Simulation summary

NiMn in Amm2, no. 38, uniaxial [010] strain of +3%
functional: DFT (PBEsol)
net magnetization: 0.00 μB/atom

Ni3Pt in Pmmm, no. 47, uniaxial [010] strain of +2.4%
functional: DFT (LDA)
net magnetization: 0.54 μB/atom
experiment: unstrained Ni0.75Pt0.25 (alloy): saturation moment per atom 0.44 μB

lithium iron nitride in Ibam, no. 72, uniaxial [010] strain of -1.2%
functional: DFT (PBEsol)
net magnetization: 0.11 μB/atom

WVS2Se2 in P3m1, no. 156, lattice parameters set to TaWS2Se2 values
functional: PBE+D3(BJ)
net magnetization: 0.14 μB/atom

Ni2BaPAs in P4mm, no. 99, spin-polarized, FM
functional: TPSS
net magnetization: 0.10 μB/atom

CsCl-type CoSi in Pm-3m
functional: DFT (PBE)
net magnetization: 0.35 μB/atom

GdAu in Pm-3m, no. 221
functional: DFT (PBEsol)
net magnetization: 3.56 μB/atom

Al2Mn2BaO6 in I-42m, no. 121
functional: DFT (r2SCAN)
net magnetization: 0.00 μB/atom